Simulation summary

Within HSE06 hybrid DFT, a C atom (bonded to 3 Si at 1.79 to 1.80 Å; 1.7 Å from the defect's centre; 0.4 Å into the 4H-SiC from the interface) at interstitial H (charge -1; 1.2 Å into the amorphous SiO2 from the interface) in a stack of SiO2/4H-SiC(1-100) (remark: one small model of the interface; its carriers may lie in a trap of the stack's own; the H stays a proton, with its electrons on the stack's own atoms) is found to have a q_C (IAO, ground state) of -1.22 e.